First-principles data

hexagonal HfSiZr (P6$_{3}$/mmc) was studied in BEEF-vdW, where its formation energy equals -0.54 eV per atom.
trigonal Ba$_{3}$NbO$_{9}$Sn$_{2}$ (P$\bar{3}$m1) was studied in DFT-r2SCAN, where its formation energy equals -2.63 eV per atom.
tetragonal CoGaMn$_{2}$ (P4mm) was studied in DFT-PBEsol (remark: doubtful), where its formation energy equals -0.15 eV per atom.
Within optB88-vdW, tetragonal CuRh$_{3}$ (I4/mmm) is found to have a formation energy of 0.04 eV per atom.